RPBE//r2SCAN+rVV10 run on fluorinated monoclinic HfO2(-111), with 18.3 F per nm², reaction Hf(CH3CN)* + CH3CN(g) → Hf(CH3CN)2* at a top Hf atom (originally bonded to already come out onto the surface, 6.3 Å from its site, and has 6 F), in a rebuilt form of the surface, 1.31 nm² cell (remark: not checked against measurements; the surface has many rebuilt forms, and lower ones may exist; the surface is metastable, as it has a lower form) finished: ΔE_uptake of the ligand = -1.03 eV